Simulation summary

Crystal, Space group, Functional, Result
tetragonal Mn2 Ni9 Sn1, P4/mmm, r²SCAN, "n(Mn 3d) per atom summed over filled states 5.7; manganese 3d band centre (filled states only, Fermi level at zero) -2.59 eV; n(Ni 3d) per atom summed over filled states 8.8; nickel 3d band centre (filled states only, Fermi level at zero) -2.07 eV; n(Sn 5s) per atom summed over filled states 1.5; tin 5s band centre (filled states only, Fermi level at zero) -8.71 eV"
CeNi4Al, Cmmm, r²SCAN, "n(Al 3p) per atom summed over filled states 2.4; aluminum 3p band centre (filled states only, Fermi level at zero) -3.38 eV"
tetragonal Ag1 Hf4 In5, P4/mmm, r²SCAN, "n(Hf 5d) per atom summed over filled states 3.1; hafnium 5d band centre (filled states only, Fermi level at zero) -1.85 eV; n(Ag 4d) per atom summed over filled states 9.8; silver 4d band centre (filled states only, Fermi level at zero) -5.54 eV; n(In 5s) per atom summed over filled states 1.0; indium 5s band centre (filled states only, Fermi level at zero) -6.43 eV"
orthorhombic Ge2 Se1 Sn1 Te2, Cmc21, r2SCAN+rVV10, n(Sn 5s) per atom summed over filled states 1.9; normalized first moment of the occupied Sn 5s projected density of states about the VBM -6.14 eV; n(Sn 5p) per atom summed over filled states 1.9; n(Ge 4s) per atom summed over filled states 1.9; normalized first moment of the occupied Ge 4s projected density of states about the VBM -7.17 eV; n(Ge 4p) per atom summed over filled states 2.1
orthorhombic Al1 Au8 Ge2, Immm, r²SCAN, "n(Au 5d) per atom summed over filled states 9.7; gold 5d band centre (filled states only, Fermi level at zero) -4.95 eV; n(Al 3p) per atom summed over filled states 2.4; aluminum 3p band centre (filled states only, Fermi level at zero) -4.74 eV; n(Ge 4s) per atom summed over filled states 1.7; germanium 4s band centre (filled states only, Fermi level at zero) -8.64 eV"
monoclinic Pt4 Sb6 Sr1, C2/c, r²SCAN, "n(Pt 5d) per atom summed over filled states 9.1; platinum 5d band centre (filled states only, Fermi level at zero) -3.58 eV; n(Sb 5s) per atom summed over filled states 1.7; antimony 5s band centre (filled states only, Fermi level at zero) -9.63 eV; n(Sb 5p) per atom summed over filled states 3.4; antimony 5p band centre (filled states only, Fermi level at zero) -3.47 eV"
AuSnTe, P213, r2SCAN+rVV10, "n(Te 5s) per atom summed over filled states 1.9; tellurium 5s band centre (filled states only, Fermi level at zero) -11.59 eV; n(Te 5p) per atom summed over filled states 4.4; tellurium 5p band centre (filled states only, Fermi level at zero) -3.18 eV"
tetragonal As1 Cu1 Pd5, P4/mmm, r²SCAN, "n(As 4p) per atom summed over filled states 3.3; arsenic 4p band centre (filled states only, Fermi level at zero) -5.03 eV"
monoclinic Ba3 Mg1 Sn1, P21/c, r²SCAN, "n(Ba 5p) per atom summed over filled states 6.0; barium 5p band centre (filled states only, Fermi level at zero) -14.58 eV; n(Sn 5s) per atom summed over filled states 1.8; tin 5s band centre (filled states only, Fermi level at zero) -6.89 eV; n(Sn 5p) per atom summed over filled states 4.4; tin 5p band centre (filled states only, Fermi level at zero) -1.46 eV"
orthorhombic Ag1 Cl5 Ge1 K2, Cmc21, r2SCAN+rVV10, n(K 3p) per atom summed over filled states 6.0; normalized first moment of the occupied K 3p projected density of states about the VBM -12.67 eV; n(Ag 4d) per atom summed over filled states 9.9; normalized first moment of the occupied Ag 4d projected density of states about the VBM -1.96 eV; n(Ge 4s) per atom summed over filled states 1.9; normalized first moment of the occupied Ge 4s projected density of states about the VBM -6.06 eV
tetragonal Al4 Cu3 Fe1, P4/mmm, r²SCAN, "n(Fe 3d) per atom summed over filled states 7.2; iron 3d band centre (filled states only, Fermi level at zero) -1.59 eV; n(Cu 3d) per atom summed over filled states 9.7; copper 3d band centre (filled states only, Fermi level at zero) -4.37 eV; n(Al 3p) per atom summed over filled states 2.5; aluminum 3p band centre (filled states only, Fermi level at zero) -4.55 eV"
La3MnAlSe7, P63, r2SCAN+rVV10, n(Se 4p) per atom summed over filled states 4.7; normalized first moment of the occupied Se 4p projected density of states about the VBM -2.28 eV